Simulation summary

CsLaO2 (space group R-3m) | MACE-MPA-0 (machine-learned potential) | bulk modulus K 59 GPa
CrTiSiC3 (space group P3m1) | r2SCAN | bulk modulus K 188 GPa
HfW2AlC2 (space group P63/mmc) | PET-OMat-S (machine-learned potential) | bulk modulus K 228 GPa
Zr2Te (space group P6_3/mmc, #194), on the lattice of Ti2Te | r2SCAN | bulk modulus K 190 GPa
RaSr2RhO5 (space group Immm, #71) | PET-MAD-S 1.6 (machine-learned potential) | bulk modulus K 92 GPa
RbInBiH (space group R3m, #160) | PBEsol | bulk modulus K 20 GPa
Fe2WCSn (space group P4/mmm, #123), on the lattice of Fe2CrCSn | r2SCAN | bulk modulus K 254 GPa
W3Pt (space group Pm-3n, #223) | PET-OMat-S (machine-learned potential) | bulk modulus K 283 GPa
MgZrRuRh (space group P-43m, #215) | PBEsol | bulk modulus K 157 GPa
silver antimony telluride (AgSbTe2) (space group Cmmm, #65) | SevenNet-l3i5 (machine-learned potential) | bulk modulus K 42 GPa; vs lab value: AgSbTe2 (Fm-3m): bulk modulus = 45 GPa
Hf3Mn4Al (space group R-3m, #166) | r2SCAN | bulk modulus K 125 GPa
LaY2O4 (space group Cmcm, #63) | PBEsol | bulk modulus K 152 GPa
MgLa2O4 (space group Cmce, #64) | PBEsol | bulk modulus K 130 GPa
W5Al2C3 (space group R-3m, #166) | SevenNet-l3i5 (machine-learned potential) | bulk modulus K 244 GPa
MgSnPAs (space group I2_12_12_1, #24) | PET-OMat-S (machine-learned potential) | bulk modulus K 49 GPa
Cs2PbCl4 (space group C2/m, #12) | PBEsol | bulk modulus K 17 GPa
MoPt2Al4 (space group R-3m, #166) | r2SCAN | bulk modulus K 171 GPa
Mn3CuPtNi7 (space group Pmmm, #47) | PBEsol | bulk modulus K 202 GPa
Cu8AgAu (space group P2/m, #10) | SevenNet-0 (machine-learned potential) | bulk modulus K 140 GPa
LuZn2SbO6 (space group R3, #146) | PBEsol | bulk modulus K 165 GPa
SrSnP2O8 (space group C2/m) | SevenNet-l3i5 (machine-learned potential) | bulk modulus K 65 GPa
Pb3Te4 (space group C2/m, #12) | MACE-MPA-0 (machine-learned potential) | bulk modulus K 27 GPa
Ni2TeSe6 (space group P-31m) | PBEsol | bulk modulus K 72 GPa
HfZr3Pb2As2 (space group P3m1, #156), on the lattice of HfZr3Sb2As2 | r2SCAN | bulk modulus K 118 GPa
Pd2Pt2Si (space group Cmmm, #65) | PET-OMat-S (machine-learned potential) | bulk modulus K 182 GPa
Ta6NiAl (space group Pm-3, #200) | HSE06 | bulk modulus K 199 GPa
Ta4Os (space group I4/m) | r2SCAN | bulk modulus K 241 GPa
Ir2Pt2Ni3Al7 (space group P4/mmm) | PBEsol | bulk modulus K 202 GPa
La6P2SbAs3 (space group Cm, #8) | PET-OMat-S (machine-learned potential) | bulk modulus K 63 GPa
B2 NiTi (space group Pm-3m, #221), at 16 GPa | BEEF-vdW | bulk modulus K 220 GPa; vs lab value: NiTi (B2, Pm-3m) at ambient pressure: bulk modulus = 140 GPa
MnGaAl (space group P42/mmc) | r2SCAN | bulk modulus K 95 GPa
Y4Au3Sb (space group I4/mmm, #139) | PET-MAD-S 1.6 (machine-learned potential) | bulk modulus K 76 GPa